NbVP [Pnma] was studied in r2SCAN, where its G equals 120 GPa and its Young's modulus E equals 305 GPa.